Simulation summary

Compound	Symmetry	Case	Method	Remark	Axial hyperfine parameter b of ⁹¹Zr (defined by A∥ = a + 2b) [MHz]
monoclinic zirconia	-	Sr<sub>Zr</sub>–Nb<sub>Zr</sub> pair, charge 0, spin 1/2, about C1 symmetry, nucleus: Zr with 7 O at 1.98 to 2.49 Å, 2.1 Å from the atom with the most spin	hybrid DFT (HSE06)	this charge is never the stable one; the isotropic part lacks core polarization	-0.91
HfZrO<sub>4</sub> (HZO)	Pc, No. 7	W<sub>Hf</sub>–F<sub>O</sub> pair, polar orthorhombic phase, Hf and Zr in alternate (001) planes, charge 0, spin 3/2, on the O site with 2 Hf and 1 Zr at a mean 2.11 Å, about C1 symmetry, nucleus: Zr with 7 O at 2.04 to 2.29 Å, 3.42 Å from the atom with the most spin	PBEsol on HSE06 geometries	hardly checked against measurements for such a metal; the isotropic part lacks core polarization	-0.34